Simulation summary

* an extra Ag atom in amorphous Zr41Si11N48, relaxed from the largest voids, mean over sites: RPBE on r2SCAN geometries (remark: not checked against measurements; a learned potential made the glass) solution energy relative to bulk Ag 1.25 eV
* cubic Dy$_{2}$O$_{3}$, Pd replacing Dy, 8a site, CN = 6 (O), d$_{avg}$ = 2.28 Å: DFT-HSE06 ZPL energy for electron capture by the 0 charge state 2.88 eV, structural relaxation energy after a defect of charge 0 captures an electron 1.42 eV, mean energy of the phonons coupled to electron capture by a center of charge 0 62 meV, Huang–Rhys factor S (lower bound, electron capture, q = 0) 22.9, classical electron capture barrier ΔE_b (initial charge 0) 0.37 eV, emission peak energy for radiative electron capture in charge state 0 1.45 eV
* bulk solid CuCl in F-43m, etch reaction CuCl(s) + 2 SMe2(g) → CuCl(SMe2)2(g): ωB97M-V//r2SCAN+rVV10 (remark: only r2SCAN+rVV10 has a lab check's verdict) net reaction energy per atom removed 0.10 eV
* Si0.5Ge0.5(100)-(2×1), with one H on each dimer atom, then modified (added HF: 3.3 per nm²), recoil ejection of F from the surface, kick along the outward normal to the F atom, which has 1 F-Si bond to the surface and is outermost, 1.22 nm² cell at 0 K: DFT-r2SCAN (remark: Bader's method divides the host's own bonds unreliably) mean Bader charge on the bonded Si neighbors before the kick 2.45 e
* gas-phase reaction Ru(C2H5)Cp(CO)2 + Si(NH2)(OSiH3)3 → Ru(NH2)Cp(CO)2 + Si(OSiH3)3(CH2CH3), second reactant: a molecular model of an amino group on oxide; surface modeled: silicon oxynitride: ωB97M-V//ωB97X-D3(BJ) (remark: not checked against measurements) Δ_rH(298 K) 91.6 kJ mol⁻¹, ΔG_rxn (100 °C, 1 bar) 89.2 kJ mol⁻¹, ΔG_rxn (200 °C, 1 bar) 88.9 kJ mol⁻¹, ΔG_rxn (300 °C, 1 bar) 88.7 kJ mol⁻¹, ΔG_rxn (400 °C, 1 bar) 88.6 kJ mol⁻¹
* ZrSiO4 in I41/amd, Bi on Si's site: r2SCAN with HSE06 band edges (remark: such peaks were too low in GaN; this method missed its lab check on levels) emission peak energy for radiative electron capture in charge state 0 2.67 eV
* Ga_Ti in a-TiSi, arithmetic mean over sites: DFT-r2SCAN (remark: not checked against measurements; a learned potential made the glass; some hops end in hardly any well; only 2 sites gave a value; sites were chosen for an easy hop of the host's atom) jump barrier into an adjacent titanium vacancy 0.09 eV
* reaction Ru(acac)3* + O* → Ru(acac)2* + CH3C(O)2CHC(CH3)O* on Ru(10-15) precovered with 5.9 O per nm², 1.69 nm² cell, acac: acetylacetonate: harmonic transition-state theory on optB88-vdW//rev-vdW-DF2 (remark: the same calculation in rev-vdW-DF2 missed its lab check on clean surfaces' barriers; the layer rearranges into a higher form than its reference, and a lower one may exist; the search may have missed a lower arrangement of the layer; the barrier may be too low, as DFT didn't follow the whole path; DFT didn't follow the whole path; may be too fast, as any rise to the separated fragments isn't counted) common logarithm of the rate constant of the forward reaction in s⁻¹ per site, at 200 °C and unit coverages -7.8, common logarithm of the rate constant of the forward reaction in s⁻¹ per site, at 300 °C and unit coverages -4.3, common logarithm of the rate constant of the forward reaction in s⁻¹ per site, at 400 °C and unit coverages -1.9
* hexagonal GaN, (F(i)–B(Ga)) defect complex, charge 0, C1 but nearly Cs symmetry, local vibrational mode: the 3rd highest of 7: RPBE at r2SCAN's lattice (remark: may lie within the host's longitudinal optical band) ω_harm 787 1/cm
* 4-layer GaSe with AbbA CaaC AbbA BccB stacking, anion positions in capital letters, lowest atomic plane first: optB86b-vdW (remark: not checked against measurements) electrostatic potential offset of layer 2 relative to layer 1 (averaged over each layer's atoms, layers labelled from the bottom) 36.1 mV, electrostatic potential offset of layer 3 relative to layer 2 (averaged over each layer's atoms, layers labelled from the bottom) -24.5 mV, electrostatic potential offset of layer 4 relative to layer 3 (averaged over each layer's atoms, layers labelled from the bottom) -35.2 mV
* amorphous Al2O3 with 7.2 OH per nm², N atom (bonded to C and Mo; accepting an H bond from O; one of 2 alike) of intact adsorbed Mo(NtBu)2(NMe2)2, coverage 0.45 per nm²: r2SCAN on r2SCAN+rVV10 geometries (remark: one small patch, and a learned potential made the glass; the surface is metastable, as it has a lower form; at best metastable, as a reacted form is lower; a bond of the surface opens) ground-state partial charge on N from Bader analysis -1.12 e, Bader atomic charge q(N) in the core-hole final state, hole charge counted -1.07 e, core-hole-induced increase in the adsorbate's Bader electron count (overestimates CT) 0.10, initial-state ΔBE(N 1s) range across like atoms (max − min) 0.11 eV
* beta-Ga2O3, (Li(Ga)–C(O)) defect complex, charge +1, spin 1/2, on the Ga site with 6 O at a mean 2.00 Å and the O site with 4 Ga at a mean 2.01 Å, about Cs symmetry, nucleus: O with 4 Ga at 1.85 to 2.09 Å, 3.87 Å from the atom with the most spin, mean of 2 alike: DFT-HSE06 (remark: this charge is never the stable one) p-orbital spin population in the atom's PAW sphere 0.004 electrons
* Rh(hfac)(CO)2 adsorbed on Rh(211) precovered with 10.1 H per nm², 1.78 nm² cell, hfac: hexafluoroacetylacetonate: rev-vdW-DF2 largest C-C bond length inside the adsorbate 1.53 Å, longest C–F bond in the adsorbed species 1.36 Å
* TiN/o-Hf0.5Zr0.5O2/TiN stack in short circuit ((001)-oriented Pca2_1 film, N-terminated (111) electrodes), single-domain ordered alloy with 8 cation layers, abrupt contacts to rock-salt TiN strained to the film's lattice, zero of polarization at cubic fluorite, polarized away from the top contact, where 1/2 H is added per outermost cation: RPBE on r2SCAN+rVV10 geometries (remark: not checked against measurements; an electrode reconstructed; an electrode reconstructed in the reference capacitor; includes any change in the interface's reconstruction) energy change from the stoichiometric interface, relative to H2 at 0 K, uncorrected -0.97 eV per H added
* bare W(110), ordered monolayer of the thiol C11H25NS (R-SH → RS* + ½ H2, R = 11-aminoundecyl), 4.04 molecules per nm², 2 per cell: rev-vdW-DF2 (remark: this kind of calculation missed its lab check; such tilts were far too large) tail tilt ⟨θ⟩ from the surface normal 44.5 deg
* Mn substituting for Ni at the coincidence interface of Si-terminated NiSi2(111) with O-terminated α-quartz SiO2(0001), substituting for Ni 1.3 Å from the interface plane, one solute atom per 0.88 nm², matched at 7:4 surface cells, rotated by 19.1°, SiO2 strained by 2.4% and 2.4%: DFT-r2SCAN (remark: not checked against measurements; an idealized interface, with no sites tried inside the SiO2; the partner has distorted) ΔE_seg from a substitutional site in bulk NiSi2 (negative = attractive) 0.62 eV
* ordered Mg0.5Zn0.5Se in P-4m2, Ru(Zn) center, chemically ordered alloy: r2SCAN+rVV10 (remark: the spin is unsure) local magnetic moment on the Ru atom in charge state -1, within its PAW sphere 2.30 μB
* rutile SnO2, Au(Sn) center, spin magnetic moments of 0 and 1 μB in charge states +1 and 0, respectively: DD-r2SCAN (0/+) CTL above the VBM 2.29 eV, (0/+) CTL below the CBM 1.70 eV
* amorphous indium zinc oxide with an atomic In:Zn ratio of 2:1, O atom (bonded to 3 In and 1 Zn at 2.10 to 2.20 Å), pristine, quenched model 3: HSE06 on r2SCAN geometries (remark: such values missed their lab check; a learned potential made the glass) ¹⁷O quadrupolar coupling constant C_Q -2.80 MHz
* gas-phase dissociative ionization e⁻ + PH(NEt2)2 → PH(NEt2) + NEt2⁺ (rearranged) + 2 e⁻: B2GP-PLYP-D3(BJ)//ωB97X-D3(BJ) (remark: not checked against measurements) thermochemical onset at 0 K 7.82 eV
* α-quartz GeO2 in P3121, Al on Ge's site next to interstitial H, charge +1, spin 1/2, about C1 symmetry, nucleus: Ge with 4 O at 1.73 to 1.74 Å, 3.56 Å from the atom with the most spin: DFT-HSE06 (remark: HSE06, which gave the structure, may spread the hole too far; the isotropic part lacks core polarization) ⁷³Ge principal hyperfine coupling constant of smallest magnitude 0.93 MHz, intermediate-magnitude principal value of the ⁷³Ge hyperfine tensor 1.07 MHz, largest-magnitude principal value of the ⁷³Ge hyperfine tensor 1.11 MHz
* gas-phase silylation reaction MoOF4 + SiH2Cl2 → MoO(SiHCl2)F3 + HF: ωB97X-D3(BJ) (ωB97X-V for some structures) singlet TS entropy relative to isolated reactants (T = 298 K, p = 1 bar) -151.8 J/(mol K), ΔZPE‡ (singlet, relative to separated reactants) -4.9 kJ mol⁻¹
* amorphous indium zinc oxide with an atomic In:Zn ratio of 1:2, Zn atom (neighbours O at 1.92, 1.94 and 1.97 Å; nearest metal Zn at 2.75 Å; 1.89 Å from the defect) at an O vacancy with one H 2.7 Å away (charge 0; as H on metal; the missing O was bonded to 1 In and 3 Zn; the metals nearest to the vacant site are Zn at 1.8 Å, Zn at 1.9 Å, Zn at 1.9 Å, In at 2.6 Å and In at 2.9 Å): HSE06 on r2SCAN geometries (remark: a learned potential made the glass; it may ionize in a larger cell; this form is never the stable one in HSE06) integrated s spin density within the atom's PAW sphere 0.030 electrons, p-orbital spin population in the atom's PAW sphere 0.043 electrons, net spin of d character in the atom's projector augmented-wave sphere 0.014 electrons
* In replacing P near the interface of Al2O3 on In-terminated InP(001), 1.1 Å into the InP from interface 2, the lower cation-terminated (001) face of InP against Al2O3, at a site bonded to 4 In, Fermi level at the VBM of InP, against tetragonal In and black P: DFT-HSE06 (remark: one site in one model; includes a wider rearrangement of the stack; a hybrid's energy for a metal is a doubtful reference; not checked against measurements) defect formation energy in charge state +4 -0.37 eV, defect formation energy in charge state +3 -0.25 eV, defect formation energy in charge state +2 -0.15 eV, defect formation energy in charge state +1 0.88 eV, defect formation energy in charge state 0 1.68 eV, defect formation energy in charge state -2 4.55 eV
* HF-induced splitting of SiF3-OSiH3 (SiO2 model cluster) at its Si–O bond under aqueous conditions, 2 extra explicit H2O, [etchant] = 1 M, associative pathway: DLPNO-CCSD(T)/CBS//B3LYP-D4 plus ωB97M-V/SMD solvation (remark: this method missed its lab check) ΔG‡ at 25 °C (maximum rise in G from the reactants or any prior minimum) 58.5 kJ mol⁻¹, log10(k_Eyring/s⁻¹) per bond at 25 °C with 1 mol/L etchant 2.5
* H interstitial in 1:1:4 (In:Ga:Zn) amorphous In-Ga-Zn oxide, N = 156 atoms, sample 4: DD-PBE0 + transition-state theory with r2SCAN prefactors (remark: a learned potential made the glass; the activation energy is too high, to judge by measurements) lg(D / cm² s⁻¹) at 100 °C, Fermi level at E_C, with trapping at charge -1 -25.2, lg(D / cm² s⁻¹) at 200 °C, Fermi level at E_C, with trapping at charge -1 -20.2, lg(D / cm² s⁻¹) at 300 °C, Fermi level at E_C, with trapping at charge -1 -16.9
* Pd-Al compound Pd2Al3 in P-3m1, freestanding 0.8-nm-thick (10-10)-oriented thin film, 7-atomic-layer slab, Al termination on both surfaces, 300 K, current ∥ [0001]: PBEsol on rescaled r2SCAN geometries (remark: not checked against measurements) Sharvin conductance per width G_Sh/W at a Fermi-level offset of -0.2 eV 3.36 G₀/nm, Sharvin conductance per width G_Sh/W at a Fermi-level offset of -0.1 eV 3.37 G₀/nm, Sharvin conductance per width G_Sh/W at a Fermi-level offset of +0.1 eV 3.14 G₀/nm, Sharvin conductance per width G_Sh/W at a Fermi-level offset of +0.2 eV 3.40 G₀/nm
* free-standing monolayer 1H-MoS2 with one Re_Mo substitutional defect and one adsorbed Pb atom: r2SCAN+rVV10 (remark: not checked against measurements; assumes that the spin changes freely) through-sheet diffusion barrier from where the atom lands 6.30 eV
* intermediate along the gas-phase pathway WF6 + Si(NH2)(OSiH3)3 → W(NH2)F5 + SiF(OSiH3)3, singlet, with both the old and the new bonds; second reactant: a molecular model of an amino group on oxide; surface modeled: silicon oxynitride: ωB97M-V//ωB97X-D3(BJ) (remark: not checked against measurements) enthalpy change from the free reactants at 298 K 26.0 kJ mol⁻¹
* gaseous ZrCl2(NEtMe), name: dichloro(ethylmethylamido)zirconium: G0W0@ωB97X-D3(BJ)//ωB97X-D3(BJ) (remark: not checked against measurements) binding energy of occupied level 7 counted down from the HOMO, degenerate levels counted once 12.7 eV, binding energy of occupied level 8 counted down from the HOMO, degenerate levels counted once 13.2 eV, binding energy of occupied level 9 counted down from the HOMO, degenerate levels counted once 13.2 eV, binding energy of occupied level 10 counted down from the HOMO, degenerate levels counted once 14.0 eV, binding energy of occupied level 11 counted down from the HOMO, degenerate levels counted once 15.1 eV, binding energy of occupied level 12 counted down from the HOMO, degenerate levels counted once 15.8 eV
* gas-phase ligand exchange MoH2(EtCp)2 + SiH2Cl2 → MoH(EtCp)2Cl + SiH3Cl: ωB97X-D3(BJ) singlet TS entropy relative to isolated reactants (T = 298 K, p = 1 bar) -186.6 J/(mol K), ΔZPE‡ (singlet, relative to separated reactants) 3.5 kJ mol⁻¹
* oxidative addition reaction Ru(dmbd)(CO)2 + PH3 → RuH(dmbd)(PH2)(CO)2 in the gas phase, dmbd: 2,3-dimethylbutadiene: ωB97X-D3(BJ) TS entropy at 298 K and 1 bar relative to separated reactants (singlet pathway, step 2 of 2) -163.6 J/(mol K), ΔE_ZPE (separated reactants → transition state of singlet step 2 of 2) 5.0 kJ mol⁻¹